First-principles data

At the r2SCAN meta-GGA level, TaFeRhGa [F-43m] shows a ΔH$_f$ of -0.4 eV/atom.

At the r2SCAN meta-GGA level, Sn$_3$Ga$_4$Sr$_{11}$ [Fm-3m, no. 225] shows a shortest Ga–Ga bond length of 2.71 Å, a d$_{NN}$(Sr–Ga) of 3.38 Å, a d$_{NN}$(Sr–Sn) of 3.51 Å and a shortest Sr–Sr bond length of 3.90 Å.

At the r2SCAN meta-GGA level, InRhU [P-62m, no. 189] shows a volume of 21 Å³ per atom.

At the r2SCAN meta-GGA level, MgIr3B4 [Cmcm] shows a ΔH$_f$ of -0.3 eV/atom.

According to r2SCAN meta-GGA, BaCaPd10 [Pmmm] has a volume of 19 Å³ per atom.

According to r2SCAN+rVV10, VS2 [R3m] has a largest sphere-integrated spin magnetic moment of 0.92 μB.

According to r2SCAN+U, RbTlNpF6 [P-31c] has a ΔH$_f$ of -3.3 eV/atom.

According to r2SCAN+rVV10, MgS2O6·6H2O [P-1] has an electron effective mass at 2° from the a axis of 0.87 m_e, an electron effective mass at 3° from the normal to the ac plane of 0.96 m_e and an effective mass of electrons at an angle of 5° to the crystallographic c axis of 1.7 m_e.

According to r2SCAN+rVV10, Sr7SnP6 [Ibam] has an elastic constant C$_{44}$ of 19.2 GPa, an elastic constant C$_{55}$ of 20.0 GPa and an elastic constant C$_{66}$ of 22.0 GPa.

At the r2SCAN+rVV10 shifted to the HSE06 gap level, SbTeCl [P3m1, no. 156] shows a long-wavelength limit of the optical refractive index n$_∞$ of 3.20, a high-frequency dielectric constant of 10.2, a refractive index at a wavelength of 589 nm of 4.07, a long-wavelength birefringence of 0.371, an optical birefringence at 589 nm of 0.778 and a direct-transition absorption onset at α = 1 × 10⁴ cm⁻¹ of 1.92 eV.

According to r2SCAN meta-GGA, Li2BaSi [Pmmn] has a density of states at the Fermi level of 0.079 per eV per atom.

At the r2SCAN+rVV10 level, SnK$_2$I$_2$Br$_2$ [C2/m, no. 12] shows a b-axis electron effective mass of 0.25 m_e, an effective mass of electrons at an angle of 3° to the crystallographic c axis of 0.93 m_e and an effective mass of electrons at an angle of 3° to the normal of the (100) plane of 4.5 m_e.